Simulation summary

When Ag3Ge (space group #221) is calculated with r²SCAN+D3(BJ)+SOC, the E_f is 0.14 eV/atom.
When Ba2Mg2P2O (space group #139) is calculated with PBE0, the theoretical electronic band gap is 1.74 eV.
When Mg2CdZn2Se5 (space group #160) ((0001)-plane biaxial strain: +0.5%) is calculated with GW (G₀W₀@r²SCAN), the theoretical electronic band gap is 2.42 eV.
When Cu2HgGeS2Te2 (space group Fmm2) (+1.6% biaxial strain in the (010) plane) is calculated with HSE06 hybrid DFT (remark: doubtful), the theoretical electronic band gap is 0.56 eV.
When Rh5Pt (space group #123) (constrained to the Pd5Pt lattice) is calculated with r2SCAN meta-GGA, the nearest-neighbor distance averaged over all atoms is 2.735 Å and the mean bond length between the Rh site and its 12 nearest neighbours is 2.759 Å.
When CsRb5Au2Br4 (space group C2/m) (-0.5% biaxial strain in the (001) plane) is calculated with PET-OMAD-S (machine-learned potential), the mean atomic volume is 41.1 A^3/atom.
When GaB4P4Sb (space group I-4) is calculated with DFT-LDA, the CBM effective mass is 0.31 m_e.
We ran rev-vdW-DF2 on BaIrSnO6 (space group P312) (remark: not the ground state) and found that its magnetic moment per atom is 0.31 μB/atom.